First-principles data

| Crystal | Space group | System | Method | Result |
|---|---|---|---|---|
| tetragonal antimony oxysulfide (Sb$_{2}$OS$_{2}$) | P4/nmm | 2D sheet, 2-layer stack | PBE+D3(BJ) | nearest-neighbor distance averaged over all atoms 2.422 Å; thickness between the outermost atoms 23.88 Å; mean interlayer spacing ⟨d⟩ 13.44 Å |
| hexagonal TaSSe | P6$_{3}$mc | 2D sheet, 2-layer stack | PBE+D3(BJ) | nearest-neighbor distance averaged over all atoms 2.512 Å; thickness between the outermost atoms 9.303 Å; mean interlayer spacing ⟨d⟩ 6.051 Å |
| rhombohedral CdZnSeTe | R3m | (11-20) surface plane, 8.8-Å-thick slab | DFT (PBE) | nearest-neighbor distance averaged over all atoms 2.539 Å; slab thickness between the outermost nuclei 6.982 Å; minimum atomic pair distance r$_{min}$ 2.413 Å |
| anatase titanium dioxide | - | (1 0 0) surface plane, 7.5-Å-thick slab | DFT (PBEsol) | nearest-neighbor distance averaged over all atoms 1.852 Å; slab thickness between the outermost nuclei 5.909 Å; minimum atomic pair distance r$_{min}$ 1.789 Å |
| costibite (cobalt antimony sulfide) | - | (0 1 0) surface plane, 9.7-Å-thick slab | DFT (PBE) | nearest-neighbor distance averaged over all atoms 2.304 Å; slab thickness between the outermost nuclei 9.259 Å; minimum atomic pair distance r$_{min}$ 2.146 Å |
| VSeTe | P-3m1 | sheet, 3 layers | rev-vdW-DF2 | nearest-neighbor distance averaged over all atoms 2.563 Å; thickness between the outermost atoms 16.59 Å; mean interlayer spacing ⟨d⟩ 6.627 Å |
| tetragonal AuGaAl | P4mm | (1 1 0) surface plane, 8.6-Å-thick slab | DFT (PBEsol) | nearest-neighbor distance averaged over all atoms 2.602 Å; slab thickness between the outermost nuclei 6.807 Å; minimum atomic pair distance r$_{min}$ 2.540 Å |
| magnesium metagermanate ilmenite | - | (11-20) surface plane, 9.8-Å-thick slab | DFT-LDA | nearest-neighbor distance averaged over all atoms 1.872 Å; slab thickness between the outermost nuclei 9.161 Å; minimum atomic pair distance r$_{min}$ 1.787 Å |